| Formula | Symmetry | Method | Average volume per atom [Å3/atom] |
|---|---|---|---|
| orthorhombic ordered Si0.5Ge0.5 | Pmma | PBEsol | 21.4 |
| cubic FeNi2 | Fd-3m | PBE | 11.7 |